Relaxed structures from a DFT study of interstitial O near the interface of Al2O3 on Al0.25Ga0.75N(0001)

They can include metastable forms and reference structures, such as a clean host or a free molecule. Learned potentials proposed many of the starting structures, and made any amorphous part.

A periodic cell (Al71Ga56H4N75O80, charge -2), relaxed in r2SCAN:
286
Lattice="11.4785 0 0 -0.4415 11.47 0 -0.3357 -0.4538 23.5157" pbc="T T T"
N 3.498 0.877 0.01
N 7.845 5.501 0.016
N 0.385 1.653 0.135
N 8.722 2.395 0.106
N 2.518 3.997 0.129
N 10.951 4.796 0.088
N 0.812 10.086 0.057
N 4.72 6.284 0.208
N 6.926 8.59 0.189
N 6.546 0.162 0.323
N 1.738 7.069 0.29
N 10.053 7.882 0.282
N 3.956 9.321 0.265
N 9.12 10.933 0.332
Al 5.179 1.454 0.726
Ga 2.182 2.172 0.734
Ga 10.498 2.98 0.703
Ga 7.332 3.717 0.652
Ga 4.316 4.457 0.778
Ga 1.197 5.242 0.849
Ga 9.576 6.026 0.78
Ga 6.559 6.748 0.814
Ga 2.571 10.618 0.775
Ga 10.965 11.338 0.816
Al 8.294 0.742 0.905
Al 3.49 7.56 0.866
Ga 0.36 8.348 0.86
Ga 8.676 9.099 0.911
Al 5.676 9.833 0.881
N 10.604 2.879 2.591
N 7.286 3.694 2.565
N 5.165 1.369 2.666
N 2.182 2.156 2.701
N 4.285 4.49 2.729
N 9.638 6.134 2.665
N 3.4 7.548 2.747
N 2.559 10.661 2.73
N 8.244 0.698 2.776
N 1.209 5.292 2.785
N 6.543 6.775 2.757
N 0.416 8.313 2.796
N 8.718 9.116 2.823
N 5.666 9.884 2.761
N 10.96 11.341 2.753
Al 3.455 0.923 3.345
Ga 0.384 1.679 3.332
Ga 5.621 3.187 3.299
Al 6.517 0.185 3.353
Ga 8.758 2.552 3.393
Ga 2.522 3.98 3.358
Ga 10.831 4.707 3.427
Ga 7.918 5.42 3.415
Ga 4.774 6.272 3.367
Al 1.674 7.023 3.39
Ga 10.075 7.83 3.372
Ga 6.96 8.554 3.421
Ga 3.875 9.352 3.358
Ga 0.817 10.105 3.41
Ga 9.154 10.911 3.41
O 9.16 4.198 4.182
N 6.499 0.151 5.257
N 3.41 0.896 5.267
N 0.311 1.723 5.304
N 5.677 3.211 5.27
N 2.59 3.972 5.316
N 4.773 6.328 5.333
N 1.681 7.052 5.292
N 10.038 7.814 5.334
N 3.83 9.389 5.313
N 7.718 5.639 5.448
N 6.972 8.581 5.382
N 0.825 10.124 5.36
N 9.181 10.785 5.365
N 8.755 2.279 5.473
N 11.078 4.738 5.477
Ga 5.192 1.439 5.9
Ga 2.091 2.199 5.938
Al 10.465 2.981 5.908
Ga 7.495 3.732 5.874
Ga 4.363 4.499 5.891
Ga 9.602 5.967 5.896
Ga 3.421 7.59 5.927
Ga 0.337 8.313 5.938
Al 8.739 9.046 5.938
Ga 5.615 9.867 5.926
Al 2.548 10.635 5.932
Ga 11.378 -0.076 5.955
Ga 8.264 0.572 5.994
Ga 1.303 5.269 6.004
Al 6.481 6.852 5.971
N 4.288 4.492 7.847
N 8.755 9.079 7.847
N 2.569 10.606 7.841
N -0.058 -0.055 7.93
N 5.167 1.444 7.866
N 2.064 2.227 7.935
N 10.508 2.896 7.873
N 7.449 3.694 7.885
N 9.624 6.004 7.881
N 6.507 6.834 7.863
N 3.43 7.629 7.893
N 0.348 8.312 7.902
N 5.575 9.873 7.888
N 8.276 0.65 7.962
N 1.295 5.233 7.997
Al 8.755 2.429 8.435
Ga 5.652 3.236 8.435
Ga 7.839 5.521 8.444
Ga 4.746 6.298 8.437
Ga 6.492 0.182 8.53
Ga 3.401 0.924 8.507
Al 0.331 1.69 8.534
Al 2.596 3.962 8.495
Ga 10.921 4.71 8.479
Ga 1.683 7.06 8.529
Ga 10.059 7.772 8.508
Ga 6.961 8.627 8.465
Al 3.855 9.377 8.486
Ga 0.806 10.094 8.533
Ga 9.204 10.861 8.52
N 8.783 2.458 10.347
N 5.609 3.267 10.388
N 2.667 3.969 10.413
N 7.813 5.534 10.421
N 4.761 6.276 10.362
N 6.942 8.702 10.405
N 3.858 9.412 10.391
N 6.456 0.201 10.498
N 3.374 0.885 10.491
N 0.311 1.675 10.502
N 10.883 4.691 10.483
N 1.696 7.032 10.513
N 10.066 7.755 10.469
N 0.856 10.043 10.512
N 9.226 10.873 10.473
Ga 7.416 3.709 10.905
Ga 1.239 5.193 10.88
Ga 5.127 1.515 11.035
Al 10.463 2.927 11.032
Al 4.391 4.555 10.996
Ga 6.508 6.859 10.958
Ga 3.495 7.596 10.992
Ga 8.754 9.101 11.011
Al 5.599 9.905 11.008
Ga 8.288 0.684 11.06
Ga 2.09 2.222 11.063
Al 2.556 10.598 11.117
Ga -0.052 -0.185 11.187
Ga 9.544 5.997 11.162
Ga 0.34 8.257 11.15
H 8.324 0.7 12.598
O 1.172 4.982 12.723
O 6.596 7.324 12.737
O 7.345 3.362 12.755
O 4.748 4.759 12.762
O 3.873 7.474 12.801
O 9.067 8.954 12.84
O 5.345 9.893 12.751
O 4.741 2.021 12.865
O 10.417 2.966 12.872
O 2.598 10.782 12.922
O 1.879 2.411 12.996
O 9.009 6.101 13.014
O -0.24 10.718 13
O 0.237 7.875 13.065
Al 5.701 3.386 13.626
Al 8.157 7.633 13.556
Al 8.773 2.843 13.739
Al 0.527 3.549 13.659
Al 5.325 8.277 13.706
Al 3.991 6.021 13.813
Al 0.841 6.365 13.779
Al 4.175 10.722 13.842
Al 3.326 2.168 13.996
Al 10.576 9.183 13.95
Al 1.147 11.155 14.188
O 8.691 1.279 14.631
O -0.36 5.353 14.602
O 2.405 6.164 14.661
O 5.547 0.393 14.826
Al 9.338 5.696 14.797
O 6.967 8.55 14.762
O 4.145 3.543 14.853
O 5.104 6.76 14.933
O 4.246 9.295 14.88
O 3.098 0.696 15.012
O 9.605 7.597 14.995
O 0.441 0.804 15.051
O 6.681 2.908 15.096
O 9.029 3.943 15.052
O 0.763 9.656 15.132
O 9.48 10.188 15.126
Al 10.171 0.441 15.254
Al 7.046 1.084 15.442
O 0.87 3.352 15.396
O 7.525 5.841 15.529
Al 8.007 9.535 15.849
Al 6.514 7.225 16.019
Al 7.5 4.13 16.188
Al -0.11 4.736 16.328
Al 4.511 0.755 16.366
Al 2.357 6.347 16.429
O 7.266 11.002 16.412
Al 0.561 1.923 16.549
Al 4.359 3.863 16.597
Al 4.033 9.025 16.571
O 2.516 8.097 16.737
O 10.316 1.27 16.778
O 9.749 5.689 16.814
Al 0.996 9.118 16.78
O 0.742 6.134 16.89
Al 9.655 7.472 16.91
O 6.155 1.336 17.045
O 7.99 8.159 16.982
O 3.821 2.268 17.142
O 5.938 4.418 17.244
O 5.318 7.945 17.227
O 3.277 5.117 17.286
O 10.813 8.781 17.298
O 3.96 10.659 17.301
O -0.205 3.399 17.536
O 8.497 3.696 17.663
Al 7.167 0.285 17.938
Al 9.62 2.382 17.946
O 1.51 1.309 17.979
O 1.577 9.807 18.362
O 8.493 1.109 18.642
Al 9.081 5.247 18.552
Al 3.28 2.24 18.832
O 9.73 7.13 18.856
Al 5.071 7.583 18.951
Al 10.275 9.2 18.983
Al 1.525 -0.085 19.098
Al 5.891 4.552 19.081
O 5.904 10.708 19.097
O 2.101 3.597 19.176
Al 2.932 5.215 19.25
O 3.745 8.732 19.248
O 8.674 10.019 19.172
Al 4.087 10.57 19.226
O -0.63 10.916 19.174
Al 0.281 3.371 19.327
O 4.646 5.923 19.293
O 1.7 6.561 19.357
O 3.403 0.521 19.457
O 10.569 2.058 19.471
O 4.775 3.197 19.526
O 10.655 4.852 19.454
Al 1.953 8.365 19.529
Al 9.85 0.386 19.554
O 7.536 5.139 19.558
Al -0.172 6.572 19.679
Al 7.113 9.604 19.729
O 6.497 8.015 19.805
O 0.132 8.422 19.941
O 1.583 -0.347 21.01
O 6.708 2.005 21.169
O 0.548 3.543 21.195
O 3.049 5.027 21.173
O 3.979 10.524 21.188
O 9.281 0.522 21.265
O 2.055 8.589 21.344
O 3.365 2.196 21.393
Al 5.215 2.846 21.432
O 8.937 3.769 21.433
O 5.792 4.685 21.377
O 10.813 6.288 21.431
Al 7.595 5.056 21.518
O 7.242 9.676 21.495
Al 3.175 0.373 21.565
O 8.026 6.858 21.577
O 4.82 7.555 21.59
O 10.023 9.221 21.577
Al 0.478 9.52 21.638
Al 8.323 2.04 21.748
Al 10.591 4.466 21.722
Al 2.226 3.556 21.777
Al 6.627 7.992 21.774
Al 4.47 5.806 21.867
Al 3.672 8.918 21.925
Al 9.634 7.477 21.988
Al 8.747 10.408 22.039
H 0.089 1.131 22.633
H 6.252 -0.315 22.814
H 1.365 6.623 22.785
N 5.213 2.717 23.487

A periodic cell (Al71Ga56H4N75O80), relaxed in r2SCAN:
286
Lattice="11.4785 0 0 -0.4415 11.47 0 -0.3357 -0.4538 23.5157" pbc="T T T"
N 3.504 0.876 0.012
N 5.588 3.171 0.042
N 8.733 2.384 0.145
N 2.539 3.991 0.118
N 10.96 4.79 0.092
N 7.85 5.483 0.065
N 0.812 10.078 0.055
N 0.377 1.665 0.169
N 4.717 6.282 0.198
N 6.928 8.581 0.175
N 3.954 9.317 0.247
N 6.537 0.149 0.293
N 1.743 7.072 0.269
N 10.052 7.827 0.316
N 9.132 10.899 0.309
Al 5.186 1.449 0.721
Ga 2.195 2.168 0.718
Ga 10.505 2.994 0.709
Ga 7.359 3.709 0.68
Al 8.291 0.686 0.843
Ga 4.33 4.457 0.765
Ga 1.227 5.246 0.794
Ga 9.58 5.985 0.802
Ga 6.544 6.754 0.774
Al 3.492 7.564 0.839
Ga 0.362 8.341 0.846
Al 5.671 9.824 0.848
Ga 2.575 10.614 0.754
Ga 10.969 11.329 0.795
Ga 8.677 9.072 0.885
N 8.248 0.629 2.712
N 5.187 1.389 2.669
N 2.171 2.157 2.691
N 10.551 2.954 2.654
N 7.414 3.712 2.705
N 4.324 4.484 2.727
N 1.245 5.295 2.746
N 6.52 6.791 2.728
N 3.398 7.551 2.727
N 5.661 9.881 2.734
N 2.561 10.662 2.716
N 10.962 11.36 2.738
N 9.613 5.991 2.759
N 0.397 8.294 2.787
N 8.732 9.058 2.799
Ga 8.764 2.429 3.235
Al 6.512 0.17 3.322
Al 3.459 0.923 3.335
Ga 5.645 3.188 3.318
Ga 2.55 3.965 3.333
Ga 3.873 9.354 3.341
Ga 0.386 1.686 3.356
Ga 10.957 4.723 3.364
Ga 7.83 5.503 3.358
Ga 4.752 6.28 3.35
Al 1.684 7.033 3.369
Ga 10.076 7.781 3.38
Ga 6.955 8.575 3.394
Ga 0.818 10.102 3.392
Ga 9.184 10.852 3.37
N 9.078 2.046 5.101
N 6.518 0.166 5.224
N 3.447 0.886 5.253
N 0.405 1.694 5.314
N 5.603 3.231 5.282
N 2.529 3.972 5.288
N 10.933 4.674 5.321
N 7.769 5.645 5.307
N 4.785 6.325 5.314
N 1.664 7.024 5.268
N 10.046 7.784 5.332
N 6.985 8.597 5.347
N 3.838 9.378 5.294
N 0.846 10.106 5.337
N 9.234 10.725 5.318
Ga 8.307 0.486 5.903
Ga 5.201 1.429 5.917
Ga 4.26 4.53 5.897
Ga 1.21 5.248 5.944
Ga 9.602 5.979 5.927
Al 6.499 6.882 5.917
Ga 3.413 7.585 5.92
Ga 0.347 8.313 5.932
Al 8.756 9.026 5.931
Ga 5.616 9.872 5.915
Al 2.561 10.628 5.923
Ga -0.064 -0.097 5.95
Ga 2.147 2.176 5.955
Al 10.586 2.919 5.967
O 8.7 3.071 6.093
Ga 7.131 4.023 6.078
N 8.293 0.712 7.839
N 4.239 4.52 7.839
N 6.515 6.852 7.806
N 8.755 9.096 7.828
N 2.572 10.611 7.826
N -0.045 -0.054 7.913
N 5.169 1.464 7.865
N 2.086 2.226 7.934
N 10.574 2.895 7.89
N 1.245 5.235 7.923
N 9.605 6.002 7.871
N 3.426 7.637 7.872
N 0.346 8.314 7.884
N 5.582 9.9 7.864
N 7.321 3.813 7.992
Al 8.737 2.512 8.33
Ga 4.748 6.317 8.428
Ga 6.515 0.215 8.503
Ga 3.408 0.92 8.522
Ga 5.561 3.255 8.506
Al 2.555 3.978 8.49
Ga 10.91 4.716 8.515
Ga 7.822 5.596 8.531
Ga 1.677 7.056 8.51
Ga 10.06 7.79 8.51
Ga 6.959 8.65 8.453
Al 3.858 9.389 8.478
Ga 0.812 10.092 8.535
Ga 9.206 10.895 8.493
Al 0.359 1.678 8.56
N 8.771 2.494 10.271
N 4.763 6.288 10.347
N 5.577 3.277 10.425
N 2.644 3.988 10.4
N 6.935 8.714 10.387
N 3.859 9.424 10.375
N 9.216 10.894 10.439
N 6.47 0.22 10.467
N 3.372 0.892 10.493
N 0.31 1.679 10.506
N 10.873 4.71 10.486
N 7.807 5.568 10.462
N 1.692 7.036 10.485
N 10.061 7.768 10.458
N 0.852 10.049 10.502
Ga 7.404 3.721 10.895
Ga 1.228 5.209 10.898
Ga 8.295 0.726 11.027
Al 10.446 2.934 11.016
Al 4.367 4.576 11.011
Ga 6.492 6.884 10.982
Ga 3.491 7.61 10.984
Ga 8.748 9.121 11.004
Al 5.598 9.925 11.001
Ga 5.125 1.513 11.053
Ga 2.087 2.232 11.075
Ga 0.339 8.264 11.147
Al 2.552 10.603 11.117
Ga -0.059 -0.179 11.188
Ga 9.543 6.022 11.193
H 8.367 0.772 12.563
O 7.34 3.368 12.74
O 1.169 4.995 12.728
O 6.593 7.359 12.744
O 5.332 9.923 12.741
O 4.737 4.775 12.766
O 3.87 7.49 12.788
O 9.066 8.968 12.828
O 4.738 2.016 12.871
O 10.405 2.981 12.853
O 2.585 10.784 12.912
O 1.876 2.425 12.995
O 9.004 6.12 13.021
O 0.233 7.878 13.049
O -0.247 10.725 12.992
Al 5.697 3.392 13.624
Al 8.156 7.656 13.566
Al 8.765 2.847 13.734
Al 0.513 3.562 13.661
Al 5.318 8.307 13.709
Al 3.988 6.045 13.814
Al 0.839 6.378 13.788
Al 4.159 10.75 13.846
Al 3.32 2.172 13.999
Al 10.574 9.191 13.952
Al 1.143 11.153 14.184
O 8.695 1.281 14.624
O -0.361 5.36 14.602
O 2.404 6.177 14.664
O 5.559 0.397 14.832
O 4.144 3.545 14.848
Al 9.336 5.705 14.797
O 6.968 8.57 14.769
O 5.101 6.784 14.93
O 4.236 9.313 14.874
O 3.113 0.682 14.997
O 9.03 3.95 15.045
O 9.605 7.607 14.994
O 0.448 0.802 15.059
O 6.689 2.914 15.085
O 0.756 9.649 15.123
O 9.482 10.194 15.125
Al 10.173 0.447 15.257
Al 7.055 1.091 15.444
O 0.858 3.353 15.396
O 7.527 5.853 15.527
Al 8.011 9.548 15.857
Al 6.515 7.237 16.016
Al 7.506 4.137 16.178
Al -0.112 4.739 16.329
Al 4.526 0.756 16.362
Al 2.355 6.352 16.433
O 7.279 11.017 16.423
Al 0.56 1.927 16.552
Al 4.357 3.867 16.586
Al 4.034 9.031 16.564
O 2.518 8.101 16.744
O 10.316 1.278 16.783
O 9.749 5.69 16.818
Al 0.997 9.12 16.775
O 0.741 6.135 16.895
Al 9.655 7.474 16.91
O 6.16 1.349 17.049
O 7.994 8.171 16.991
O 3.822 2.27 17.13
O 5.937 4.424 17.228
O 5.317 7.95 17.228
O 3.276 5.117 17.294
O 10.815 8.779 17.301
O 3.963 10.663 17.305
O -0.2 3.408 17.549
O 8.495 3.7 17.663
Al 7.168 0.296 17.944
O 1.518 1.323 17.992
Al 9.617 2.383 17.953
O 1.58 9.812 18.362
Al 9.084 5.245 18.555
O 8.492 1.112 18.662
Al 3.277 2.232 18.81
O 9.733 7.114 18.865
Al 5.074 7.576 18.946
Al 5.898 4.54 19.048
Al 10.285 9.204 18.978
Al 1.529 -0.084 19.102
O 5.909 10.704 19.094
O 2.114 3.588 19.205
Al 2.933 5.217 19.242
O 8.689 10.019 19.204
Al 4.092 10.569 19.218
O -0.624 10.919 19.184
Al 0.289 3.356 19.33
O 4.657 5.912 19.307
O 3.752 8.729 19.263
O 1.7 6.558 19.357
O 3.406 0.526 19.473
O 10.567 2.057 19.48
O 4.797 3.184 19.526
O 10.648 4.835 19.498
Al 1.956 8.363 19.518
Al 9.855 0.388 19.561
O 7.534 5.118 19.572
Al -0.168 6.569 19.683
Al 7.115 9.593 19.714
O 6.508 7.998 19.8
O 0.134 8.424 19.942
O 1.59 -0.35 21.02
O 6.714 1.979 21.215
O 0.554 3.514 21.212
O 3.046 5.031 21.172
O 3.991 10.524 21.19
O 9.299 0.516 21.287
O 2.056 8.579 21.34
O 3.412 2.198 21.429
Al 5.229 2.843 21.411
O 5.796 4.666 21.42
O 10.834 6.283 21.448
Al 3.19 0.37 21.548
O 8.935 3.754 21.464
Al 7.593 5.034 21.508
O 7.24 9.663 21.486
O 8.026 6.828 21.6
O 4.828 7.548 21.588
O 10.03 9.18 21.603
Al 0.483 9.506 21.622
Al 10.597 4.459 21.691
Al 6.631 7.979 21.746
Al 8.335 2.025 21.76
Al 2.243 3.547 21.753
Al 4.471 5.803 21.846
Al 3.677 8.912 21.898
Al 9.638 7.444 22.005
Al 8.757 10.377 22.008
H 0.051 1.176 22.664
H 6.211 -0.322 22.783
H 1.371 6.642 22.764

A periodic cell (Al71Ga56H4N75O80, charge -2), relaxed in r2SCAN:
286
Lattice="11.4785 0 0 -0.4415 11.47 0 -0.3357 -0.4538 23.5157" pbc="T T T"
N 3.49 0.874 0.007
N 5.575 3.165 0.003
N 7.846 5.485 0.034
N 8.723 2.379 0.119
N 2.533 3.983 0.108
N 10.956 4.785 0.091
N 0.801 10.078 0.053
N 0.362 1.665 0.171
N 4.71 6.277 0.186
N 6.925 8.584 0.165
N 3.949 9.316 0.244
N 6.526 0.148 0.28
N 1.737 7.075 0.26
N 10.046 7.832 0.303
N 9.123 10.9 0.303
Al 5.175 1.447 0.723
Ga 2.176 2.166 0.733
Ga 10.482 2.99 0.728
Ga 7.35 3.708 0.672
Al 8.279 0.691 0.844
Ga 4.325 4.45 0.766
Ga 1.228 5.246 0.795
Ga 9.574 5.988 0.801
Ga 6.54 6.752 0.771
Al 3.487 7.56 0.844
Ga 2.565 10.611 0.765
Ga 10.958 11.331 0.81
Ga 0.352 8.339 0.859
Ga 8.674 9.074 0.899
Al 5.667 9.823 0.854
N 7.393 3.713 2.64
N 8.225 0.626 2.697
N 5.168 1.383 2.655
N 2.146 2.156 2.696
N 10.518 2.957 2.657
N 4.322 4.475 2.714
N 1.259 5.298 2.726
N 9.61 5.995 2.733
N 6.515 6.791 2.707
N 3.397 7.55 2.722
N 5.654 9.874 2.731
N 2.548 10.657 2.717
N 10.946 11.364 2.744
N 0.386 8.292 2.791
N 8.728 9.064 2.806
Al 6.499 0.167 3.329
Al 3.44 0.925 3.343
Ga 8.728 2.43 3.294
Ga 5.654 3.184 3.337
Ga 2.552 3.964 3.348
Ga 0.344 1.701 3.383
Ga 10.962 4.733 3.359
Ga 7.828 5.487 3.353
Ga 4.754 6.27 3.355
Al 1.683 7.034 3.376
Ga 10.06 7.768 3.42
Ga 6.952 8.564 3.406
Ga 3.868 9.352 3.352
Ga 0.799 10.104 3.407
Ga 9.159 10.871 3.391
N 6.501 0.155 5.222
N 8.762 2.339 5.164
N 3.403 0.887 5.252
N 0.292 1.736 5.331
N 5.66 3.207 5.279
N 2.566 3.961 5.293
N 11.015 4.719 5.262
N 7.766 5.575 5.259
N 4.786 6.311 5.307
N 1.679 7.043 5.268
N 3.84 9.379 5.298
N 0.825 10.116 5.345
N 9.187 10.795 5.334
N 10.027 7.788 5.355
N 6.986 8.566 5.352
Ga 8.288 0.652 5.881
Ga 5.184 1.434 5.9
Ga 4.339 4.488 5.899
Ga 1.241 5.25 5.931
Al 6.527 6.806 5.9
Ga 3.429 7.577 5.92
Ga 0.328 8.304 5.939
Al 8.749 9.056 5.938
Ga 5.634 9.866 5.917
Al 2.551 10.624 5.925
Ga 11.39 -0.071 5.966
Ga 2.082 2.184 5.957
Al 10.423 3.018 6.028
Ga 7.495 3.727 5.978
Ga 9.582 5.876 6.003
O 9.18 3.998 6.867
N 8.321 0.789 7.844
N 4.205 4.516 7.838
N 6.525 6.835 7.793
N 8.757 9.15 7.836
N 2.585 10.587 7.827
N -0.013 -0.09 7.93
N 5.16 1.426 7.855
N 2.132 2.193 7.941
N 1.245 5.234 7.917
N 3.441 7.63 7.876
N 0.368 8.315 7.892
N 5.605 9.903 7.87
N 10.732 2.797 8.032
N 7.194 3.722 7.997
N 9.629 6.126 7.959
Al 8.807 2.65 8.307
Ga 7.828 5.512 8.448
Ga 4.762 6.294 8.408
Ga 6.977 8.633 8.433
Ga 6.556 0.241 8.48
Ga 3.435 0.889 8.513
Ga 5.499 3.226 8.497
Al 2.536 3.965 8.476
Ga 10.886 4.698 8.477
Ga 1.682 7.041 8.498
Ga 10.067 7.857 8.535
Al 3.882 9.38 8.47
Ga 0.834 10.069 8.536
Ga 9.204 10.952 8.48
Al 0.449 1.606 8.612
N 8.787 2.525 10.281
N 4.767 6.279 10.34
N 5.553 3.263 10.443
N 2.637 3.98 10.4
N 7.805 5.555 10.426
N 6.947 8.708 10.379
N 3.874 9.417 10.375
N 9.227 10.912 10.445
N 6.491 0.219 10.464
N 3.393 0.874 10.499
N 10.878 4.719 10.491
N 1.699 7.03 10.491
N 10.07 7.801 10.491
N 0.87 10.039 10.516
N 0.352 1.643 10.561
Ga 7.392 3.719 10.863
Ga 1.221 5.203 10.886
Ga 6.508 6.872 10.944
Ga 8.314 0.759 11.002
Ga 5.14 1.501 11.049
Al 10.474 2.932 10.98
Al 4.36 4.57 11
Ga 3.5 7.599 10.966
Ga 8.751 9.141 10.998
Al 5.617 9.923 10.98
Ga 2.117 2.22 11.081
Ga 9.538 6.021 11.143
Ga 0.351 8.26 11.15
Al 2.567 10.593 11.117
Ga -0.045 -0.19 11.197
H 8.378 0.828 12.546
O 7.337 3.378 12.737
O 1.176 4.982 12.732
O 6.585 7.343 12.724
O 5.345 9.909 12.73
O 10.426 2.969 12.846
O 4.719 4.764 12.766
O 3.861 7.48 12.784
O 9.049 8.986 12.837
O 4.752 1.996 12.889
O 2.596 10.783 12.924
O 1.899 2.415 13.009
O 9.001 6.128 13.005
O -0.241 10.706 13.007
O 0.237 7.878 13.067
Al 8.147 7.652 13.536
Al 5.703 3.39 13.607
Al 0.531 3.532 13.639
Al 8.778 2.838 13.695
Al 5.316 8.286 13.685
Al 3.976 6.034 13.807
Al 0.835 6.367 13.779
Al 4.178 10.731 13.83
Al 10.567 9.184 13.941
Al 3.338 2.164 14.007
Al 1.149 11.149 14.187
O 8.69 1.284 14.627
O -0.37 5.38 14.612
O 2.397 6.173 14.669
O 5.554 0.378 14.836
Al 9.326 5.703 14.769
O 6.962 8.556 14.758
O 4.14 3.546 14.855
O 5.096 6.769 14.922
O 4.239 9.297 14.863
O 3.102 0.692 15.021
O 0.442 0.805 15.047
O 9.021 3.945 15.02
O 9.594 7.607 14.993
O 6.668 2.908 15.091
O 0.774 9.659 15.141
O 9.486 10.19 15.131
Al 10.17 0.444 15.245
Al 7.047 1.092 15.435
O 0.843 3.354 15.387
O 7.521 5.843 15.525
Al 8.008 9.536 15.841
Al 6.508 7.227 16.003
Al 7.505 4.128 16.165
Al -0.125 4.733 16.319
Al 4.514 0.746 16.36
Al 2.347 6.337 16.435
O 7.271 11.003 16.41
Al 0.556 1.922 16.541
Al 4.363 3.859 16.588
Al 4.029 9.017 16.551
O 2.514 8.087 16.747
O 10.315 1.262 16.777
O 9.74 5.686 16.819
Al 0.998 9.116 16.78
O 0.741 6.107 16.919
Al 9.647 7.469 16.898
O 6.154 1.335 17.047
O 7.986 8.165 16.985
O 3.824 2.264 17.14
O 5.94 4.417 17.236
O 5.312 7.94 17.22
O 3.279 5.111 17.293
O 10.817 8.765 17.299
O 3.957 10.648 17.297
O -0.21 3.395 17.537
O 8.494 3.688 17.651
Al 7.166 0.28 17.931
Al 9.616 2.373 17.941
O 1.506 1.308 17.979
O 1.581 9.804 18.365
Al 9.081 5.237 18.544
O 8.49 1.101 18.647
Al 3.285 2.231 18.823
O 9.728 7.12 18.863
Al 5.069 7.571 18.939
Al 10.276 9.184 18.977
Al 1.523 -0.089 19.095
Al 5.896 4.538 19.059
O 5.903 10.695 19.086
O 2.106 3.582 19.189
Al 2.932 5.207 19.238
O 8.681 10.01 19.182
Al 4.085 10.56 19.212
O -0.629 10.903 19.177
Al 0.281 3.355 19.32
O 4.652 5.91 19.301
O 3.748 8.721 19.258
O 1.702 6.552 19.362
Al 9.851 0.377 19.549
O 3.401 0.516 19.457
O 10.564 2.048 19.471
O 4.789 3.184 19.526
O 10.648 4.835 19.47
Al 1.953 8.356 19.522
O 7.537 5.116 19.562
Al -0.172 6.561 19.673
Al 7.113 9.586 19.705
O 6.502 7.994 19.791
O 0.133 8.412 19.939
O 1.582 -0.353 21.012
O 6.715 1.985 21.185
O 0.549 3.519 21.198
O 3.047 5.018 21.162
O 3.982 10.52 21.182
O 9.292 0.508 21.269
O 2.053 8.581 21.338
O 3.394 2.188 21.404
Al 5.227 2.838 21.426
O 8.937 3.752 21.446
O 5.795 4.669 21.395
O 10.822 6.273 21.436
Al 7.595 5.036 21.511
O 7.239 9.662 21.474
Al 3.177 0.364 21.557
O 8.024 6.834 21.582
O 4.822 7.547 21.579
O 10.023 9.181 21.584
Al 0.477 9.506 21.628
Al 10.594 4.452 21.707
Al 6.628 7.98 21.749
Al 8.331 2.023 21.75
Al 2.236 3.54 21.754
Al 4.467 5.799 21.843
Al 3.673 8.911 21.904
Al 9.634 7.444 22
Al 8.752 10.377 22.01
H 0.034 1.176 22.666
H 6.198 -0.326 22.77
H 1.364 6.653 22.756
